First-principles data

DFT-HSE06 predicts that AlGeTe in R-3m has a calculated least direct gap of 1.31 eV and a calculated band gap with spin-orbit coupling of 1.24 eV.